DFT results

Within PBEsol, a (100)-oriented LaAgSb2 surface in P4/nmm (6.6 Å film) is found to have a mean density of states in a window of roughly ±0.2 eV centred on EF of 0.572 states/eV per atom. The (010) surface of TaW in Imma (9.1 Å film) was studied in PBE, where its mean density of states in a window of roughly ±0.2 eV centred on EF equals 0.787 states/eV per atom. A (001)-oriented surface of osbornite (titanium(III) nitride) (10.4 Å film) was studied in LDA (VWN), where its mean density of states in a window of roughly ±0.2 eV centred on EF equals 0.408 states/eV per atom. Within PBE+D3, metallic silver in Fm-3m is found to have a mean density of states in a window of roughly ±0.2 eV centred on EF of 0.262 states/eV per atom and an avg. Fermi velocity vF of 14.26 10⁵ m/s. a (001)-oriented ZrTi4N5 surface in I4/m (4.3 Å film) was studied in PBE (remark: doubtful), where its mean density of states in a window of roughly ±0.2 eV centred on EF equals 0.482 states/eV per atom. Within r2SCAN, a (10-10)-oriented Mg2Y Laves phase surface (5.2 Å film) is found to have a mean density of states in a window of roughly ±0.2 eV centred on EF of 1.192 states/eV per atom. a (0001)-oriented Mn3Sn surface in P6_3/mmc (8.5 Å film) was studied in PBE, where its mean density of states in a window of roughly ±0.2 eV centred on EF equals 1.010 states/eV per atom, its spin polarization P close to the Fermi level equals -5.46 % and its largest local spin magnetic moment μ_spin equals 2.974 μB. Within PBEsol, the (10-10) surface of CoFe in R-3m (5.7 Å film) (remark: doubtful) is found to have a mean density of states in a window of roughly ±0.2 eV centred on EF of 1.098 states/eV per atom and a spin polarization P close to the Fermi level of -64.57 %. a (010)-oriented Hf2CN surface in Pmmn (6.8 Å film) was studied in PBEsol, where its mean density of states in a window of roughly ±0.2 eV centred on EF equals 0.210 states/eV per atom. Within optB86b-vdW, a sheet of NbWSn2S8 in Cm (1 layer) is found to have a mean density of states in a window of roughly ±0.2 eV centred on EF of 0.377 states/eV per atom. Within PBEsol, the (001) surface of Pd in Fm-3m (3.9 Å film) is found to have a mean density of states in a window of roughly ±0.2 eV centred on EF of 2.093 states/eV per atom. Within optB88-vdW, a freestanding sheet of tetragonal ferrous telluride in P4/nmm (4 layers) is found to have a mean density of states in a window of roughly ±0.2 eV centred on EF of 0.669 states/eV per atom, a spin polarization P close to the Fermi level of 12.60 % and a largest local spin magnetic moment μ_spin of 2.122 μB. Within PBE, a (010)-oriented ZrTi2N3 surface in Immm (8.8 Å film) is found to have a mean density of states in a window of roughly ±0.2 eV centred on EF of 0.496 states/eV per atom. Within r2SCAN, a (010)-oriented surface of lautite (CuAsS) (3.8 Å film) is found to have a mean density of states in a window of roughly ±0.2 eV centred on EF of 0.167 states/eV per atom. Within PBEsol, a (11-20)-oriented NbMoAs2 surface in P-6m2 (6.3 Å film) is found to have a mean density of states in a window of roughly ±0.2 eV centred on EF of 0.538 states/eV per atom. A slab cut parallel to the (010) plane of TiAl2 (about 12 Å thick, with Ir for the outermost Al) was studied in PBE, where its mean density of states in a window of roughly ±0.2 eV centred on EF equals 0.749 states/eV per atom.